Computed values

## low-density non-crystalline InGaZnO₄ (mass density 4.75 g/cm³), O atom (neighbours Zn at 1.89 Å (which has 4 O), Zn at 1.92 Å (4 O), In at 2.03 Å (6 O)), defect-free quenched configuration #7, spectral broadening 1 eV, measured ZnO peak used as the energy calibration standard
r2SCAN with a full core hole results
remark: such values missed their lab check; a learned potential made the glass
O K-edge onset energy (σ = 0.25 Mb): 531.38 eV
intensity-weighted mean energy of the O K-edge absorption (528–548 eV): 538.51 eV
energy position of peak 1 of 2 in the O K-edge X-ray absorption near-edge structure: 535.5 eV
O K-edge XAS peak position (peak 2 of 2): 546.2 eV